First-principles data

amorphous Al2O3 with a surface OH density of 7.2 nm⁻², F atom (bonded to Si; F-Si 1.63 Å) of intact adsorbed SiF4, θ = 0.90 nm⁻² by PBEsol ΔSCF on r2SCAN+rVV10 geometries (remark: its lab check passed, but had no case like this; one small patch, and a learned potential made the glass; the surface is metastable, as it has a lower form; a bond of the surface opens) → F 1s binding energy (referenced to the vacuum level of the adsorbate-free surface, calibrated to one measured line) 691.19 eV
Ru(0001), with a quarter layer of O in hcp hollows (2×2), F atom (bonded to N; one of 3 alike) of intact adsorbed NF3, coverage 0.99 per nm² by PBEsol ΔSCF on r2SCAN+rVV10 geometries (remark: its lab check passed, but had no case like this; at best metastable, as a reacted form is lower) → Fermi-referenced F 1s XPS binding energy calibrated to a single measured peak 686.14 eV